Calculated properties

With TASK on r²SCAN geometries, we obtain for P63mc GaN containing 2.7×10²¹ cm⁻³ of Ge_Ga substitutional defects (6.25% of Ga sites) (non-SOC calculation, ordered array of neutral impurities, host at its undoped r2SCAN lattice constants) (remark: the same calculation in HSE06 missed its lab check) a Burstein–Moss shift of the undoped host at the same electron concentration in the rigid-band approximation of 2.227 eV, an optical mass for the same number of electrons added to the frozen bands of the undoped host of 0.603 m₀ and an unscreened plasma energy of the undoped host in the rigid-band approximation at the same electron concentration of 2.51 eV.

Calculations on a cadmium dopant on a magnesium site (Cd_{Mg}) in magnesium oxide (MgO) (neutral, defect concentration 1 × 10²⁰ cm⁻³) with PBEsol (partly with r²SCAN force constants) + T-matrix and Boltzmann transport (remark: the same calculation in r2SCAN missed its lab check) yield a mean defect-induced phonon scattering rate at 2 THz of 2.0 ns⁻¹, a mean defect-induced phonon scattering rate at 3 THz of 23 ns⁻¹, a mean defect-induced phonon scattering rate at 4 THz of 320 ns⁻¹, a mean defect-induced phonon scattering rate at 6 THz of 70 ns⁻¹, a mean defect-induced phonon scattering rate at 8 THz of 43 ns⁻¹ and a mean defect-induced phonon scattering rate at 12 THz of 130 ns⁻¹.

Calculations on Pt(CH3)(cod) adsorbed on Si-terminated PtSi(011) (axes b < a < c) (cod: 1,5-cyclooctadiene) with rev-vdW-DF2 (remark: this method missed its lab check) yield a formation energy w.r.t. Pt(s) + CH4(g) + H2(g) of 7.03 eV.

With HSE06 on r²SCAN+rVV10 geometries, we obtain for a free-standing (010) film of 6 cation layers cut from monoclinic (P21/c) Hf0.5Zr0.5O2 (Hf and Zr in alternate planes, with 2 HCl taken up on each face per 27 Å² cell) (remark: not checked against measurements) a surface energy γ (mean of both faces, relative to the crystal and free HCl at 0 K) of -0.04 J/m², a formation energy relative to monoclinic P21/c bulk and gas-phase HCl at 0 K of -9.8 meV per cation and a reaction energy per HCl taken up by the bare film (negative if exothermic) of -1.152 eV.

Calculations on polar orthorhombic HfO2 (space group Pca2₁) (film orientation (101), biaxial strain ε = -1%) with r²SCAN+rVV10 (remark: not checked against measurements) yield an ε_r^S (static, mean) of 20.4, an out-of-plane static relative permittivity of the film, strain-clamped of 20.2, a mean electronic dielectric constant of 4.74, a static k value along the long a-axis at fixed strain of 18.4, an ε_b at fixed strain (static) of 21.6 and a static relative permittivity ε_r along the polar c-axis at constant strain of 21.0.

With r²SCAN + T-matrix and Boltzmann transport, we obtain for a sodium dopant on a silicon site (Na_{Si}) in 3C-silicon carbide (charge state 0, 3 unpaired spins, defect concentration 1e20 cm⁻³, at 300 K in the relaxation time approximation) (remark: this method missed its lab check; leaves out scattering by the defect's spin or reorientation; may not be converged in the phonon mesh; the change in the bonds probably reaches beyond the atoms calculated) a vibrational frequency below which modes carry 50% of the phonon heat flux of 2.1 THz and a phonon mean free path Λ corresponding to a normalized cumulative thermal conductivity of 50% of 2400 nm.

Calculations on CH3CNC dissociation into CH3C and CN on the Ni-terminated (100) surface of δ-Ni2Si (lattice axes b < a < c) with optB88-vdW//rev-vdW-DF2 (remark: the same calculation in rev-vdW-DF2 missed its lab check) yield a forward activation barrier from the adsorbed reactant of 0.64 eV.

Calculations on the gas-phase dissociative electron attachment e⁻ + SiH2I2 → SiHI2 + H⁻ with CCSD(T)//ωB97X-D3(BJ) (remark: not checked against measurements) yield a thermochemical threshold at 0 K of 2.97 eV.

With DFT (r2SCAN), we obtain for Ba3Ir4Ge16 (I4/mmm, #139) (geometry optimized at the r²SCAN level) a specific Sharvin conductance, (001) plane of 0.251 ×10¹⁵ S/m², a specific Sharvin conductance, (100) plane of 0.327 ×10¹⁵ S/m², a specific Sharvin conductance, (110) plane of 0.323 ×10¹⁵ S/m², a specific Sharvin conductance, (101) plane of 0.324 ×10¹⁵ S/m² and a specific Sharvin conductance, (111) plane of 0.321 ×10¹⁵ S/m².

Calculations on the reaction GeH4(g) → GeH3* + H* (dissociative adsorption) at two neighbouring atoms of a step's edge (bare Si and bare Si) on otherwise H-covered Si(001)-2×1 with unrebonded SB steps (4.73 nm² cell) with r²SCAN+rVV10 yield a d(Ge–Si) at the TS (bond formed) of 3.36 Å, a d(H–Si) at the TS (bond formed) of 1.70 Å, a transition-state interatomic distance of the Ge–H bond broken in the reaction of 1.73 Å and a lower-bound estimate of the transition structure's imaginary frequency of 62 cm-1.

Calculations on a carbon–zirconium defect pair (C_{Si}–Zr_{Si}) in alpha-quartz silica (P3_221, #154) (net charge 0 e) with DFT (r2SCAN) yield a Bader partial charge q on one oxygen atom lying 0.7 Å from the defect center of -1.25 e, a Bader partial charge q on one oxygen atom lying 2.0 Å from the defect center of -1.39 e, a Bader partial charge q on one oxygen atom lying 2.4 Å from the defect center of -1.40 e, a mean QTAIM charge q(O) of 2 atoms 2.6 Å from the centre of the defect of -1.42 e, a Bader partial charge q on one oxygen atom lying 2.9 Å from the defect center of -1.44 e and a Bader partial charge q on one oxygen atom lying 3.2 Å from the defect center of -1.45 e.

With ωB97M-V//ωB97X-D3(BJ), we obtain for gaseous OsI⁺ (cation of: osmium monoiodide) a ground state multiplicity M of 5.

With rev-vdW-DF2 on r²SCAN+rVV10 geometries, we obtain for Ni adatom on freestanding h-BN monolayer with a B vacancy, biaxially stretched by 2% (remark: not checked against measurements; leaving the opening costs more) a through-plane migration barrier across the sheet from the landing site of 0.77 eV.

With harmonic transition-state theory on r²SCAN+rVV10//rev-vdW-DF2, we obtain for the reaction Ir(acac)(CO)2* + H* → Ir(CO)2* + Hacac* on Al/Ir-terminated IrAl(110) (Hacac: acetylacetone (enol), acac: acetylacetonate) (remark: the same calculation in rev-vdW-DF2 missed its lab check on barriers; the saddle is only one stage's, and another may be higher; DFT didn't follow the whole path) a log10 of the forward rate constant in site⁻¹ s⁻¹ at 200 °C and unit coverages of -3.4, a log10 of the forward rate constant in site⁻¹ s⁻¹ at 300 °C and unit coverages of -0.8, a log10 of the forward rate constant in site⁻¹ s⁻¹ at 400 °C and unit coverages of 1.1 and a 300 °C reverse rate constant per site at unit coverages, log10(k/s⁻¹) of 2.0.

With DFT (r2SCAN), we obtain for Ca_Ru at the (111) CTB in ruthenium (Ru) (Fm-3m, #225) a QTAIM charge of Ca in the site adjacent to the fault plane of 1.15 e, a nearest-neighbor distance of Ca on the site nearest the fault plane of 2.742 Å, a calcium Bader net charge away from the fault (bulk-like site) of 1.18 e, a shortest bond length of Ca in the bulk-like region away from the fault of 2.801 Å and a relaxation volume far from the fault of 10.2 Å^3.

Calculations on an isolated neutral Be–Ca atom pair (lowest-lying state found, unrestricted orbitals) with scalar-relativistic r²SCAN yield an excess of α over β electrons at an interatomic distance of 0.7 Å of 2, an excess of α over β electrons at an interatomic distance of 0.8 Å of 2, an excess of α over β electrons at an interatomic distance of 0.9 Å of 2, an excess of α over β electrons at an interatomic distance of 1 Å of 2, an excess of α over β electrons at an interatomic distance of 1.1 Å of 2 and an excess of α over β electrons at an interatomic distance of 1.2 Å of 2.

With r²SCAN on HSE06 geometries, we obtain for an oxygen-site vacancy (V_{O}) in C-type yttrium oxide (q = -1, S = 1/2, approximately C1 symmetry) a spin population summed over all O atoms of 0.38 electrons and a spin population summed over all Y atoms of 0.62 electrons.

Calculations on the (111) coherent twin boundary in beryllium telluride (BeTe) (F-43m, #216) (rotational twin, periodic images 36 Å apart) with HSE06 on r²SCAN geometries (remark: not checked against measurements; a shift away from the gap comes only from the repetition) yield a calculated narrowing of the energy gap E_g of -0.039 eV, a valence band maximum relative to that of the perfect crystal of 0.010 eV and a conduction band offset relative to the perfect crystal (positive upward) of 0.049 eV.

With HISS, we obtain for a single F-for-O substitution in an amorphous oxide with cation composition In:Ga:Zn = 3:2:1 (parent site O, CN = 4: Ga (2.00 Å), In (2.15, 2.17, 2.23 Å)) (remark: a learned potential made the glass; not checked against measurements; one site in one model) an energy of reaction of ½F2 with the oxygen vacancy of charge 0 to give a filled site of charge +1 (Fermi level at the bottom of the conduction band, negative if energetically favourable) of -5.09 eV and an energy of reaction of ½F2 with the oxygen vacancy of charge +2 to give a filled site of charge +1 (Fermi level at the bottom of the conduction band, negative if energetically favourable) of -5.04 eV.

Calculations on the surface step CCCHCCHO* + O* → CCCHCCO* + OH* on the (111) face of copper with harmonic transition-state theory on RPBE//rev-vdW-DF2 yield a log10 of the forward rate constant in site⁻¹ s⁻¹ at 200 °C and unit coverages of 2.3, a log10 of the forward rate constant in site⁻¹ s⁻¹ at 300 °C and unit coverages of 4.4, a log10 of the forward rate constant in site⁻¹ s⁻¹ at 400 °C and unit coverages of 5.8 and a 300 °C reverse rate constant per site at unit coverages, log10(k/s⁻¹) of 1.0.

Calculations on La⁺ production in the gas phase through e⁻ + LaCl → La⁺ + Cl + 2e⁻ with B2GP-PLYP-D3(BJ)//ωB97X-D3(BJ) (remark: not checked against measurements; a ground state's spin is unsure; an atom's spin-orbit lowering may be too small) yield a thermochemical threshold at 0 K of 10.76 eV.

Calculations on an In atom (neighbours O at 2.04, 2.06, 2.13, 2.17 and 2.27 Å; nearest metal Zn at 3.05 Å; 3.22 Å from the defect) at an O vacancy (charge +1; the missing O was bonded to 1 In and 2 Ga; nearest metals Ga at 1.8 Å, Ga at 2.0 Å, In at 2.5 Å, In at 3.2 Å and Ga at 3.7 Å) in amorphous InGaZnO4 (cooled at 3 K/ps) with LAK on r²SCAN geometries (remark: not checked against measurements; a learned potential made the glass; the isotropic part lacks core polarization; this form is never the stable one in HSE06) yield an a_iso(¹¹⁵In) of -39.6 MHz, a ¹¹⁵In hyperfine coupling tensor principal component (smallest in magnitude) of -37.8 MHz, an intermediate-magnitude principal value of the ¹¹⁵In hyperfine tensor of -38.7 MHz and a largest-magnitude principal value of the ¹¹⁵In hyperfine tensor of -42.2 MHz.

Calculations on a silver dopant on a tin site (Ag_{Sn}) in cassiterite (tin dioxide) (most stable configuration of each charge state) with DD-r²SCAN (remark: the supercell may bias an open shell's anisotropy; not checked against measurements) yield a lowest of the three principal elastic dipole components, charge -1, Fermi level pinned to the VBM (positive = lattice dilation) of 3.8 eV, a middle eigenvalue of the elastic dipole tensor, charge state -1, E_F at the valence band maximum (positive for lattice expansion) of 5.7 eV and an elastic dipole tensor, max. principal value (q = -1, E_F at VBM, > 0 for expansion) of 5.8 eV.

With r²SCAN on r²SCAN+rVV10 geometries, we obtain for intact adsorbed SiH2I2 on a-Si3N4 with 4.3 NH2/nm² and 4.3 NH/nm² (areal coverage of 0.86 per square nanometer) (remark: one small patch, and a learned potential made the glass; the surface is metastable, as it has a lower form; partly dissociated, with a bond stretched by over 18%) a vacuum level with the adsorbate relative to that of the adsorbate-free surface of 1.73 eV.